compound & space group & case & theory & e²qQ/h for ¹¹B [MHz] & spin density integrated over the atom's Voronoi cell [electrons] \\
\hline
BN & F-43m & Fe substitutional on B (Fe$_{B}$), charge -1, spin 2, about D2d symmetry, nucleus: B with 4 N at 1.56 to 1.57 Å, 3.61 Å from the atom with the most spin, mean of 6 alike & r²SCAN on HSE06 geometries & -0.18 & 0.000 \\